Calculated properties

crystal & symmetry & system & method & remark & result \\
\hline
β-Si3N4 & P63/m & Ge on Si's site next to Si on N's site, charge +2, Cs symmetry & PBEsol at r2SCAN's lattice & - & average Si–N bond length over 3 bonds to the defect Si 1.708 Å \\
the gas-phase ligand exchange WBr5 + SiH2I2 → WBr4I + SiH2BrI & - & - & ωB97X-D3(BJ) & - & interatomic distance R(W-I) of the newly created bond in the first product 2.56 Å; Mayer bond order of the new W-I bond in the first product 1.30; W Hirshfeld charge (first product) 0.35 e; d(Si–Br) of the new bond in the second product 2.20 Å; Mayer bond order of the new Si-Br bond in the second product 1.17; Hirshfeld partial charge q(Si) in the second product 0.27 e \\
transition state of the gas-phase protolysis Ru(Me-amd)2(CO)2 + (CH3)2NNH2 → Ru(CH3N(CH3)NH)(Me-amd)(CO)2 + HMe-amd & - & singlet path; HMe-amd: N,N'-dimethylacetamidine, Me-amd: N,N'-dimethylacetamidinate & ωB97X-D3(BJ) & - & incipient H–N bond distance 1.27 Å; Mayer bond order of the incipient H···N bond 0.50 \\
amorphous InGaZnO_x (In/Ga/Zn molar ratio 2/1/2) & - & O atom (bonded to 1 In, 1 Ga and 1 Zn; 2.87 Å from the defect) at interstitial H (charge -1; as a hydroxyl; nearest metals Ga at 2.3 Å, Zn at 2.4 Å, In at 2.9 Å, Zn at 3.1 Å and In at 3.3 Å) & HSE06 on r2SCAN geometries & such values missed their lab check; a learned potential made the glass; the structure isn't a minimum in HSE06; metals trap two of the electrons, and in HSE06 such forms are almost never as stable as charge +1; includes a lasting rearrangement of the glass & C_Q (e²qQ/h) of ¹⁷O 5.10 MHz \\
B≡Si3 in place of •Si≡Si3 near the (001) Si/HfSiO4 interface & - & 0.6 Å into the Si from interface 2, the lower (001) face of Si against HfSiO4 & r2SCAN & one site in one model; shallow levels aren't counted & stable charge state at the Si VBM 0.00 e; q(EF = EC), Si -1 e \\
(0001)-oriented hexagonal La2O3 with a hydroxylated surface carrying 10.0 OH sites per nm² & - & surface O atom (bonded to 2 La, and to Si of the adsorbate; 0.1 Å above the adsorbate-free surface's top heavy atom) beside reacted SiCl4 (split into Cl3Si (on O) and Cl (on La)), coverage 0.83 per nm² & HSE06 ΔSCF on r2SCAN+rVV10 geometries & its lab check passed, but had no case like this; one of several forms of this termination; the surface is metastable, as it has a lower form; other products may be lower; a little less sure, as it converged slowly & O 1s binding energy (referenced to the vacuum level of the adsorbate-free surface, calibrated to one measured line) 534.21 eV \\
wurtzite AlN & - & nitrogen–yttrium complex (N_i–Y_Al), charge 0, spin 1/2, about Cs symmetry, nucleus: Y with 6 N at 2.16 to 2.86 Å, part of the defect, 2.28 Å from the atom with the most spin & DD-PBE0 on HSE06 geometries & the isotropic part lacks core polarization & A_iso(⁸⁹Y) 8.79 MHz; anisotropic ⁸⁹Y hyperfine parameter b (A∥ = a + 2b) -6.58 MHz \\
CH2C(CH2)NC adsorbed on Ni-terminated δ-Ni2Si(100) (axes b < a < c) precovered with 8.6 SiCl per nm² & - & 1.05 nm² cell & rev-vdW-DF2 & the layer has a lower arrangement that the search missed & length of the longest C-N bond within the adsorbed species 1.40 Å; adsorbate C–C bond length 1.39 Å; carbon–hydrogen bond length in the adsorbate 1.09 Å \\
Ru & No. 194 & free-standing (11-20) slab, 0.68 nm thick,, 5 atomic layers, with 5 F atoms/nm² adsorbed in an ordered layer on the top face, 300 K, current along [0001], by projection on atomic spheres & r2SCAN & magnetic here, unlike the bulk, perhaps spuriously; functionals differ widely on its moments & ballistic conductance projected onto the F adsorbate, normalized to the total 0.9 %; layer-resolved ballistic conductance fraction (layer 1 from the top) 19.1 %; layer-resolved ballistic conductance fraction (layer 2 from the top) 16.6 %; layer-resolved ballistic conductance fraction (layer 3 from the top) 19.1 %; layer-resolved ballistic conductance fraction (layer 4 from the top) 19.1 %; layer-resolved ballistic conductance fraction (layer 5 from the top) 25.1 % \\
Na2Si2O5 in the amorphous state & - & one He atom, at one cell's lowest site, centred 2.71 Å from the nearest atom of the undisturbed glass, closest contact He to Na 2.72 Å, at rest & r2SCAN+rVV10 & a learned potential made the glass & Bader effective charge of helium -0.02 e; maximum displacement magnitude among the glass matrix atoms 0.01 Å; E_strain (glass) 0.00 eV \\
wz-CdS (P6_3mc) with 2.78% Ga substitution on the Cd sublattice, 5.5×10²⁰ cm⁻³ & - & periodic array of neutral dopants, at the undoped r2SCAN+rVV10 lattice, no spin-orbit coupling & LAK on r2SCAN geometries & the same calculation in HSE06 missed its lab check & optical effective mass along the c axis (undoped host, rigid bands, same electron concentration) 0.364 m₀; free-carrier optical mass for light polarized perpendicular to c (rigid-band host, equal electron concentration) 0.393 m₀ \\
CH3OH* → CH3* + OH* on N(CH3)2-precovered Mo(110) (4.5 N(CH3)2/nm²) & - & 1.12 nm² cell & harmonic transition-state theory on RPBE//rev-vdW-DF2 & the layer rearranges into a higher form than its reference, and a lower one may exist; only an estimate, as no saddle converged; the reactant is unbound in this method, so this means little & log₁₀ of the forward rate constant kf (s⁻¹) at 200 °C -0.6; log₁₀ of the forward rate constant kf (s⁻¹) at 300 °C 1.8; log₁₀ of the forward rate constant kf (s⁻¹) at 400 °C 3.5 \\
antipolar orthorhombic (Pbca) Hf0.5Zr0.5O2 with Al on 3.12% of the cation sites, Sc on 3.12% of the cation sites and compensating vacancies on 1.56% of the O sites & - & stress-free, one quasi-random Hf15Zr15AlScO63 cell & HSE06 on r2SCAN+rVV10 geometries & not checked against measurements & computed bandgap (counting any defect levels) 5.37 eV \\
gaseous PtBr4 & - & name: platinum tetrabromide & binary-encounter-Bethe (BEB) theory on Hartree-Fock orbitals with an ωB97M-V threshold & not checked against measurements; a ground state's spin is unsure & total electron-impact ionization cross section Q_ion(10 eV) 0.0338 Å²; total electron-impact ionization cross section Q_ion(12 eV) 0.566 Å²; total electron-impact ionization cross section Q_ion(15 eV) 3.33 Å² \\
AlI3 on Al-terminated Al3Ti(110) with 17.9 Ti atoms per nm² preadsorbed & - & 1.4 nm² cell & r2SCAN+rVV10//rev-vdW-DF2 & the same calculation in rev-vdW-DF2 missed its lab check on clean surfaces; the surface itself rearranges; the program warned about an electronic state; an adsorbate has partly split; it may split as it lands & adsorption energy E_ads (negative = bound) -4.32 eV \\
bare Si0.5Ge0.5(100), with buckled dimers (p(2×2)) & - & etch step XeF2(g) → F (on 1 Si) + XeF (on 1 Ge) (XeF2 breaking its Xe-F bond), 1.22 nm² cell & rev-vdW-DF2//r2SCAN+rVV10 & not checked against measurements; one random arrangement of the alloy & E(product) − E(separated reactants) -3.76 eV \\